Simulation summary

DFT (r2SCAN) predicts that a Ga atom (bonded to 5 O; 2.43 Å from the defect) at interstitial H (charge -1; as a hydroxyl; nearest metals Ga at 2.4 Å, Ga at 2.4 Å, In at 2.6 Å, In at 2.7 Å and In at 2.9 Å) in amorphous InGaZnO₄ generated with a cooling rate of 3 K/ps (remark: not checked against measurements; a learned potential made the glass; metals trap two of the electrons, and in HSE06 such forms are almost never as stable as charge +1; without the cell's charged background, about 0.2 eV higher per unit of positive charge; with the core hole its sign may differ) has an initial-state ΔBE(Ga 1s) vs. the Ga mean in the defect-free film of 0.14 eV and a Ga 1s BE shift (initial state only, same atom, defective minus pristine) of -0.04 eV.
PBEsol ΔSCF on r²SCAN+rVV10 geometries predicts that a C atom (bonded to 3 H and C; 1.4 Å above the adsorbate-free surface's top heavy atom; one of 2 alike) of intact adsorbed InEt3 on α-cristobalite SiO₂(101) surface with 4.9 single silanol groups per nm² (coverage 0.61 per nm²) (remark: not checked against measurements) has a core-level C 1s binding-energy shift (relative to C bonded to 3 H and C in gaseous InEt3) of -0.93 eV.
rev-vdW-DF2 predicts that CH₂OH adsorbed on O-precovered Ru(0001) with 3.9 O atoms per nm² (1.02 nm² cell) has a nearest surface Ru distance from adsorbate C of 2.15 angstrom, a nearest surface Ru distance from adsorbate O of 2.25 angstrom, a max. C-H bond length (adsorbate) of 1.11 angstrom, a d_C–O of the adsorbed species of 1.46 angstrom and a d_O–H of the adsorbed species of 0.98 angstrom.
r²SCAN+rVV10//rev-vdW-DF2 predicts that solid Os(C7H10)(C6H6) (C7H10 has SMILES CC1=CCCC=C1) (molecular crystal, space group P212121, 4 formula units per primitive cell, hypothetical packing copied from the Ru analogue) (remark: the same calculation in rev-vdW-DF2 missed its lab check on differences between like compounds) has a ΔE_sub (static, no vibrations) of 107.8 kJ/mol and a heat of sublimation at 298 K (approximated as static energy − 2RT) of 102.9 kJ/mol.
CCSD(T)//ωB97X-D3(BJ) predicts that IrBr⁺ formation from gas-phase IrBr₂ (e⁻ + IrBr₂ → IrBr⁺ + Br + 2e⁻) (remark: not checked against measurements) has a thermodynamic threshold energy at 0 K of 12.22 eV.
r²SCAN+rVV10 gives a P4mm BaTiO₃(001) slab between two SrO-terminated SrRuO₃(001) electrodes held at the same potential (17 cation planes thick, ending in TiO2, at -1% biaxial strain, cubic perovskite SrRuO3 strained to fit the film, abrupt single-domain model, planes counted from the interface that the polarization points away from) (remark: not checked against measurements) an out-of-plane polar offset Δz(cation–anion) at cation plane 1 of 0.12 angstrom, an out-of-plane polar offset Δz(cation–anion) at cation plane 2 of 0.10 angstrom, an out-of-plane polar offset Δz(cation–anion) at cation plane 3 of 0.11 angstrom, an out-of-plane polar offset Δz(cation–anion) at cation plane 4 of 0.10 angstrom, an out-of-plane polar offset Δz(cation–anion) at cation plane 5 of 0.12 angstrom and an out-of-plane polar offset Δz(cation–anion) at cation plane 6 of 0.10 angstrom.
HISS gives the Pt_Ge defect in Ge-I (net spin 1 μB at charge -1 and 0 μB at charge -2) (remark: the spin is unsure) a configuration coordinate displacement ΔQ for the -1/-2 transition of 3.51 amu^½ Å and a largest atom displacement on changing charge state, -1/-2 of 0.15 angstrom.
DFT (r2SCAN) predicts that an In atom (bonded to 5 O; to 6 O without the defect; 2.44 Å from the defect) at an O vacancy holding one H (charge +1; as H on metal; the missing O was bonded to 3 In and 1 Ga; nearest metals Ga at 2.0 Å, In at 2.3 Å, In at 2.4 Å, In at 2.5 Å and In at 2.9 Å) in non-crystalline In–Ga–Zn oxide with [In]:[Ga]:[Zn] = 3:1:1 (remark: such values missed their lab check, which had only other elements; a learned potential made the glass) has a quadrupole coupling constant C_Q of ¹¹⁵In of 200 MHz and a ηQ of 0.79.
r²SCAN+rVV10//rev-vdW-DF2 gives the reaction Ta((CH3)3CN)* → Ta(CH3C(CH2)(CH3)N)* + H* on Al-terminated Al3Ta(110) (remark: this method puts whole depositions too far uphill) a reaction energy at infinite separation of the adsorbed species of 0.68 eV.
DFT (r2SCAN) gives Pb on Pt's site at the coherent twin boundary on (111) in Pt (Fm-3m) (remark: not checked against measurements) a segregation energy at the site closest to the fault plane (negative = bound) of -0.117 eV.
DFT (r2SCAN) predicts that an O atom (bonded to 2 In, 1 Ga and 1 Zn; 3.20 Å from the defect) at an O vacancy holding one H (charge -1; as H on metal; the missing O was bonded to 2 In and 2 Zn; nearest metals In at 1.7 Å, Zn at 1.9 Å, Zn at 2.0 Å, Zn at 2.6 Å and Zn at 3.3 Å) in non-crystalline In–Ga–Zn oxide with [In]:[Ga]:[Zn] = 1:1:2 (remark: not checked against measurements; a learned potential made the glass; it may ionize in a larger cell; metals trap two of the electrons, and in HSE06 such forms are almost never as stable as charge +1; includes a lasting rearrangement of the glass; without the cell's charged background, about 0.2 eV higher per unit of positive charge; with the core hole its sign may differ) has an initial-state ΔBE(O 1s) vs. the O mean in the defect-free film of 0.22 eV and an O 1s BE shift (initial state only, same atom, defective minus pristine) of -0.61 eV.
DFT (r2SCAN) predicts that InAs (F-43m) with Al on 6.25% of the In sites (1.1×10²¹ cm⁻³) (periodic array of neutral dopants, at the undoped r2SCAN+rVV10 lattice, no spin-orbit coupling) (remark: not checked against measurements) has a free-carrier-to-dopant ratio n_free/N_dop (carriers in host bands) of 0.00.
DFT (r2SCAN) gives the B_O defect in tetragonal perovskite BaO₃Ti (on the 1b site with 2 Ti neighbours at a mean 2.05 Å) (remark: the perfect host is probably unstable at 0 K; this charge state isn't settled) a r_min(B–O), charge state q = +5 of 1.37 angstrom, an off-center distance of the B dopant, charge state +5 of 2.49 angstrom, a r_min(B–Ti), charge state q = -2 of 2.06 angstrom, an off-center distance of the B dopant, charge state -2 of 0.09 angstrom, a r_min(B–Ti), charge state q = -3 of 2.02 angstrom and an off-center distance of the B dopant, charge state -3 of 0.09 angstrom.
DFT (r2SCAN) predicts that wurtzite AlN:In with 8.33% cation substitution and In columns running along the c axis (stress-free, Al44In4N48 cell, uniform polarization reversal through the layered hexagonal structure) (remark: the same calculation in r2SCAN+rVV10 missed its lab check; real films switch at far lower fields) has an intrinsic coercive field for forward switching, from the steepest slope of the energy path of 36.9 MV/cm and an intrinsic Ec from the steepest slope of the path (backward) of 37.0 MV/cm.
hybrid DFT (HSE06) predicts that an adatom of H on the S face on free-standing monolayer WSSe (Janus 2H) (remark: the same atoms are lower as another defect; such values missed their lab check) has an E(+/0) - E_VBM of 1.37 eV, a donor ionization energy (+/0) of 0.87 eV, a CTL (+1/0) w.r.t. vacuum of -4.44 eV, an acceptor ionization energy (0/-) of 2.06 eV, an E_CBM - E(0/-) of 0.18 eV and a CTL (0/-1) w.r.t. vacuum of -3.76 eV.
ωB97M-V//ωB97X-D3(BJ) predicts that the SH⁻ + TeCl fragmentation channel of gas-phase TeCl(SH)⁻ (remark: not checked against measurements) has a dissociation energy D_0 of 1.91 eV.